Task: estimate the r2SCAN result for CaCTeO5 (space group No. 61) (evaluated at temperature T = 300 K).
Answer: phononic part of the thermal conductivity 1.7 W m-1 K-1, isotopically pure lattice thermal conductivity 1.8 W m-1 K-1, lattice thermal conductivity including grain-boundary scattering (100 nm grains) 1.5 W m-1 K-1, lattice thermal diffusivity 0.79 mm²/s, isochoric volumetric heat capacity 2.22 MJ/(m³ K) and anharmonic phonon line width in % of frequency (heat-capacity-weighted average) 2.6

Task: estimate the HSE06 + spin-orbit coupling result for Sr2Zn2As3 (space group No. 12).
Answer: Seebeck coefficient α (undoped, direction of maximum σ, T = 600 K) 50 μV K⁻¹, Seebeck coefficient α (undoped, direction of maximum σ, T = 900 K) 64 μV K⁻¹, intrinsic S at T = 600 K along the principal axis with the second-largest σ -208 μV K⁻¹, intrinsic S at T = 900 K along the principal axis with the second-largest σ -89 μV K⁻¹, Seebeck coefficient S of the undoped material at 600 K along the principal axis of lowest conductivity -462 μV K⁻¹ and Seebeck coefficient S of the undoped material at 900 K along the principal axis of lowest conductivity -305 μV K⁻¹